Calculated properties

- TaBr₄* + NH₃* formation from Ta(NH₃)Br₄* on the (10-11) plane of ε-TaN with a terminating N layer: r2SCAN+rVV10//rev-vdW-DF2 (remark: this method puts whole depositions too far uphill) reaction energy with each species adsorbed separately -1.01 eV
- a-SiO₂ with an OH site density of 4.1 sites/nm², reaction [C2H3O2]* + Zr(NMe2)4 → NMe2* + [C2H3O2]Zr(NMe2)3 (Zr(NMe2)4 = tetrakis(dimethylamido)zirconium) at a full inhibitor layer of acetic acid (bound by AcOH + OH* → C2H3O2* + H2O; 3.4 per nm²), less one molecule per cell,, lateral cell area: 1.45 nm²: r2SCAN+rVV10 (remark: an unconfirmed saddle; one patch of a glass that a learned potential made; the slab has a lower form) reacting Zr-O distance at the transition state 3.36 angstrom, reacting N-Si distance at the transition state 1.76 angstrom, reacting Zr-N distance at the transition state 2.69 angstrom, reacting O-Si distance at the transition state 2.35 angstrom
- amorphous InGaZnO₄, O atom (bonded to 1 In and 3 Zn; 2.65 Å from the defect) at an O vacancy holding one H (charge -1; as H on metal; the missing O was bonded to 1 In and 3 Zn; nearest metals Zn at 1.7 Å, Zn at 1.9 Å, Zn at 2.6 Å, In at 3.1 Å and Ga at 3.3 Å): HSE06 on r2SCAN geometries (remark: such values missed their lab check; a learned potential made the glass; metals trap two of the electrons, and in HSE06 such forms are almost never as stable as charge +1) ¹⁷O C_Q -1.70 MHz
- bare Mo(110), ordered monolayer of the carboxylic acid C13H26O2 (R-COOH → RCOO* + ½ H2, R = dodecyl), 4.77 molecules per nm², 1 per cell: BEEF-vdW on rev-vdW-DF2 geometries (remark: this kind of calculation missed its lab check; such changes were mostly too negative; a carboxylate has bent over, and binds through its carbon too) work function change upon coating -0.72 eV